When a C atom (in C4H9Cl2HfO; bonded to 3 H and C; one of 3 alike) of the adsorbed product of the step O-HfCl3* + tBuOH → O-HfCl2(OtBu)* + HCl (earlier: HfCl4 binds at O-H and loses Cl as HCl) on α-cristobalite SiO2(101) with 4.9 single silanols per nm² (coverage 0.61 per nm²) is calculated with PBEsol ΔSCF on r2SCAN+rVV10 geometries (remark: its lab check passed, but had no case like this; the product may have lower forms), the C 1s core-electron binding energy (CEBE) from the adsorbate-free substrate's vacuum level on a scale anchored to one measured line is 290.10 eV.
When Ca on Zn's site in wurtzite ZnO (space group P63mc) (neutral, 1e20 defects/cm³, averaged over directions) is calculated with PBEsol (partly with r2SCAN force constants) + T-matrix and Boltzmann transport (remark: the same calculation in r2SCAN missed its lab check), the lattice thermal conductivity at room temperature with a boundary scattering length of 20 nm is 9.53 W/(m·K), the lattice thermal conductivity at room temperature with a boundary scattering length of 100 nm is 17.8 W/(m·K) and the lattice thermal conductivity at room temperature with a boundary scattering length of 1000 nm is 28.1 W/(m·K).
We ran HSE06 on Al on W's site in a stack of amorphous SiO2 between W(110) electrodes with 1.8 more O per nm² (in the electrode's outer plane at interface 1, at a site bonded to 2 O + 8 W, 8.8×10¹³ per cm²) (remark: one site in one model; only its sign was checked against measurements) and found that its electron barrier shift (positive for an increase in effective work function) is 0.05 eV.
We ran CCSD(T) with measured sublimation enthalpies and rev-vdW-DF2's formation energy of the solid on the net deposition reaction TaI₅ (g) + 13⁄2 SiH₃Cl (g) -> TaSi₂ (s) + 5⁄4 SiI₄ (g) + 13⁄4 SiH₂Cl₂ (g) + 13⁄2 H₂ (g) and found that its ΔHr at 298 K is -2.39 eV.
When wurtzite Al₀.₇₅Sc₀.₂₅N with silicon substituted on 6.25% of cation sites and a compensating cation-vacancy concentration of 2.08% of cation sites (film orientation (0001), +2% biaxial strain, Al₃₂Sc₁₂Si₃N₄₈ simulation cell, one quasi-random structure) is calculated with r2SCAN+rVV10, the average volume per cation is 22.72 Å³, the ratio of the c to the a lattice parameter is 1.491, the average internal structural parameter u is 0.4022 and the σ∥ (mean in-plane stress, tensile positive) is 6.4 GPa.
When HCl adsorbed on GaN(0001), with three F for every four top Ga atoms (coverage 0.95 per nm², intact) is calculated with HSE06-D3//r2SCAN+rVV10 (remark: not checked against measurements; the slab has an unscreened polarization field; at best metastable, as a reacted form is lower in r2SCAN+rVV10), the electronic adsorption energy ΔE_ads, exothermic negative is -0.21 eV.
When an isolated neutral Cr–Fe atom pair (energies in the center-of-mass system, collision at zero impact parameter, lowest state found) is calculated with scalar-relativistic PBE0 (remark: not checked against measurements), the minimum interatomic separation R_min in a collision at 1000 eV is 0.510 Å and the minimum interatomic separation R_min in a collision at 3000 eV is 0.3498 Å.
We ran harmonic transition-state theory on optB88-vdW//rev-vdW-DF2 on HCHO* → CH₂* + O* on Ni(111) (remark: the same calculation in rev-vdW-DF2 missed its lab check on barriers) and found that its log10 k_fwd (s⁻¹) at 200 °C is 4.2, its log10 k_fwd (s⁻¹) at 300 °C is 5.7, its log10 k_fwd (s⁻¹) at 400 °C is 6.8, its log10 of the site-normalized backward rate constant in s⁻¹ at unit coverages, 300 °C is 1.1 and its log10 of the reactive sticking probability at 300 °C is -3.0.
We ran LDA on a 4-layer stack of InSe in AbbA BccB AbbA BccB stacking (sites lettered from the bottom, anions in capitals) (remark: not checked against measurements) and found that its interlayer distance between the facing atomic planes of layers 1 and 2 from the bottom is 2.866 Å, its interlayer distance between the facing atomic planes of layers 2 and 3 from the bottom is 2.867 Å and its interlayer distance between the facing atomic planes of layers 3 and 4 from the bottom is 2.868 Å.
When Ru on Al's site in wurtzite AlN (space group P63mc) (net spin 1 μB at charge 0 and 2 μB at charge -1) is calculated with HISS (remark: the spin is unsure; such barriers missed their lab check, and real ones can be far lower), the classical electron capture barrier at charge 0 from the configuration coordinate diagram is 1.31 eV and the nonradiative electron capture barrier in the Marcus approximation, charge state 0 before capture is 1.26 eV.
We ran LAK + Landauer transport on the Σ49 (9-14)[11-2] symmetric tilt grain boundary in bcc Nb (remark: the same calculation in r2SCAN missed its lab check; a lower structure may exist) and found that its RA product is 0.825 fΩ m², its average reflection probability R is 60.8 % and its area-normalised Landauer conductance, G/A is 0.7370 ×10¹⁵ S/m².
When isolated Ni atom on a suspended pristine GaS monolayer is calculated with HSE06+rVV10 on r2SCAN+rVV10 geometries (remark: the same calculation in r2SCAN+rVV10 missed its lab check), the binding energy at the most stable site, relative to the free atom (positive = bound) is 3.03 eV and the ΔETS for atom permeation, referenced to the gas-phase atom is -1.31 eV.